Simulation summary

## a-Al2O3 with a surface OH coverage of 7.2 per nm², reaction O-[C3H9Si]* + GaMe3 → O-GaMe2* + [C3H9Si]Me (GaMe3 = trimethylgallium) at a full inhibitor layer of (dimethylamino)trimethylsilane (bound by SiMe3(NMe2) + H* → SiC3H9* + C2H7N; 2.7 per nm²), less one molecule per cell,, 1.11 nm² supercell
ωB97M-V//r2SCAN+rVV10 results
remark: not checked against measurements; an unconfirmed saddle; one patch of a glass that a learned potential made; the slab has a lower form
energy of the transition state with respect to the separated reactants: 1.00 eV
activation energy E_a referenced to the adsorbed state: 2.31 eV

## a-SiO2 with a surface OH coverage of 4.1 per nm², reaction O-[C3H9Si]* + Mo(NMe2)4 → O-Mo(NMe2)3* + [C3H9Si]NMe2 (Mo(NMe2)4 = tetrakis(dimethylamido)molybdenum) at a full inhibitor layer of (dimethylamino)trimethylsilane (bound by SiMe3(NMe2) + H* → SiC3H9* + C2H7N; 2.8 per nm²), less one molecule per cell,, 1.45 nm² supercell
rev-vdW-DF2//r2SCAN+rVV10 results
remark: not checked against measurements; from a constrained structure, not a true saddle; one patch of a glass that a learned potential made; the slab has a lower form
energy of the transition state with respect to the separated reactants: 1.89 eV
activation energy E_a referenced to the adsorbed state: 2.43 eV

## hydroxylated monoclinic ZrO2(-111) with 4.5 bridging OH nm⁻², reaction [C4H9S]* + Ru(tmm)(CO)3 → [C4H9S]Ru(tmm)(CO)2* + CO (Ru(tmm)(CO)3 = tricarbonyl(trimethylenemethane)ruthenium) at a full inhibitor layer of butanethiol (bound by BuSH + OH* → C4H9S* + H2O; 3.0 per nm²), 1.33 nm² supercell
r2SCAN+rVV10 results
remark: not checked against measurements; an unconfirmed saddle
energy of the transition state with respect to the separated reactants: 0.94 eV
activation energy E_a referenced to the adsorbed state: 1.77 eV

## amorphous Si3N4 with 4.3×10¹⁴ cm⁻² NH2 and 4.3×10¹⁴ cm⁻² NH, reaction N-[C3H7Cl2Si]* + HfCp(NMe2)3 → N-Hf(C5H5)(NMe2)2* + [C3H7Cl2Si]NMe2 (HfCp(NMe2)3 = (cyclopentadienyl)tris(dimethylamido)hafnium) at a full inhibitor layer of trichloro(propyl)silane (bound by Si(nPr)Cl3 + H* → SiC3H7Cl2* + HCl; 2.6 per nm²), less one molecule per cell,, 1.16 nm² supercell
r2SCAN+rVV10 results
remark: not checked against measurements; from a constrained structure, not a true saddle; its edge-sharing tetrahedra may be unusually reactive; one patch of a glass that a learned potential made; the slab has a lower form
energy of the transition state with respect to the separated reactants: 3.01 eV
activation energy E_a referenced to the adsorbed state: 3.73 eV

## bare W(110), reaction MoCl5 → MoCl5* (between the inhibitors) at a full inhibitor layer of ethanol (bound by EtOH → C2H5O* + ½ H2; 6.7 per nm²), less one molecule per cell,, 1.48 nm² cell
optB88-vdW//r2SCAN+rVV10 results
remark: not checked against measurements; the inhibitors move aside, over an unknown barrier; the reference layer relaxed to a lower form; the top may be a constrained point on the way into the layer
energy of the transition state with respect to the separated reactants: -1.19 eV

## pristine Ru(0001), reaction HfCp(NMe2)3 → Hf(C5H5)(NMe2)2* + NMe2* (HfCp(NMe2)3 = (cyclopentadienyl)tris(dimethylamido)hafnium) at a full inhibitor layer of methanethiol (bound by MeSH → CH3S* + ½ H2; 6.3 per nm²), 1.57 nm² supercell
optB88-vdW//r2SCAN+rVV10 results
remark: not checked against measurements; from a constrained structure, not a true saddle
energy of the transition state with respect to the separated reactants: 3.21 eV
activation energy E_a referenced to the adsorbed state: 4.04 eV
inhibitor-induced shift in transition-state energy (inhibited minus uninhibited surface, each at its best site): 4.91 eV

## Al2SiO5 (amorphous), reaction Si-O + NH3 → Si-NH2 + H-O of one molecule with one Si-O bond, reaction at Si in 4-fold O coordination, cleaving a representative 1.66 Å bond to O that is linked to 1 Si and 2 Al at 106° and 116° to the cleaved bond
r2SCAN+rVV10 results
remark: barely checked against measurements; a learned potential made the glass; other bonds change too; probably about 0.2 eV too low, to judge by coupled cluster on molecules; the search is unsure in glasses with a metal; the attacked bond doesn't fully break
saddle-point energy (isolated molecule + pristine glass taken as zero): 2.02 eV

## a-HfO2 with a surface OH coverage of 6.7 per nm², reaction [CH3O3S]* + HfCp(NMe2)3 → NMe2* + [CH3O3S]Hf(C5H5)(NMe2)2* (HfCp(NMe2)3 = (cyclopentadienyl)tris(dimethylamido)hafnium) at a full inhibitor layer of methanesulfonic acid (bound by MeSO3H + OH* → CH3SO3* + H2O; 4.2 per nm²), 1.19 nm² supercell
HSE06-D3(BJ)//r2SCAN+rVV10 results
remark: not checked against measurements; from a constrained structure, not a true saddle; one patch of a glass that a learned potential made
energy of the transition state with respect to the separated reactants: 1.12 eV
activation energy E_a referenced to the adsorbed state: 1.99 eV

## pristine Cu(111), reaction C3H7Cl2Si* + H2O → C3H8Cl2Si + OH* at a full inhibitor layer of trichloro(propyl)silane (bound by Si(nPr)Cl3 → SiC3H7Cl2* + Cl*; 2.0 per nm²), 1.48 nm² supercell
rev-vdW-DF2//r2SCAN+rVV10 results
remark: r2SCAN+rVV10 missed its lab check on layers' densities and losses
energy of the transition state with respect to the separated reactants: 0.93 eV
energy change of reaction from isolated reactants to adsorbed products: 0.19 eV
ΔE_r for non-interacting reactants going to non-interacting products: 0.86 eV
desorption energy of the gaseous by-product: 0.67 eV

## pristine Mo(110), reaction Mo(NMe2)4 → C8H23MoN4* + H* (by C-H scission; Mo(NMe2)4 = tetrakis(dimethylamido)molybdenum) at a full inhibitor layer of bis(dimethylamino)dimethylsilane (bound by SiMe2(NMe2)2 → SiC6H17N2* + ½ H2; 2.0 per nm²), 1.54 nm² supercell
rev-vdW-DF2//r2SCAN+rVV10 results
remark: not checked against measurements; the inhibitors move aside, over an unknown barrier
energy of the transition state with respect to the separated reactants: 1.22 eV
inhibitor-induced shift in transition-state energy (inhibited minus uninhibited surface, each at its best site): 4.76 eV

## clean TiN(100), reaction MoCl5 → MoCl4* + Cl* at a full inhibitor layer of butylphosphonic acid (bound by BuPO3H2 → PC4H10O3* + ½ H2; 5.6 per nm²), less one molecule per cell,, 1.78 nm² supercell
r2SCAN+rVV10 results
remark: not checked against measurements; an unconfirmed saddle
energy of the transition state with respect to the separated reactants: -1.00 eV
inhibitor-induced shift in transition-state energy (inhibited minus uninhibited surface, each at its best site): 4.63 eV